DFT results

Within DFT-PBEsol, SiGe (space group P3m1) is found to have a lowest optical-branch frequency at the BZ center (negative for an imaginary mode) of 62.48 1/cm.